Calculated properties

SnSi<sub>11</sub> (C222, #21), (001) biaxial strain, ε = -0.75%
functional: GFN1-xTB (tight binding)
mean atomic volume: 17.0 Å^3/atom

Cu<sub>4</sub>NbTi (F-43m, #216), (001) biaxial strain, ε = +3%
functional: SevenNet-0 (machine-learned potential)
mean atomic volume: 13.7 Å^3/atom

ZnIn2Te4 (I-4), +0.5% biaxial strain in the (001) plane
functional: LDA
mean atomic volume: 31.9 Å^3/atom

GeSb2S2Te2 (R3m), +2% biaxial strain in the (0001) plane
functional: rVV10
mean atomic volume: 28.8 Å^3/atom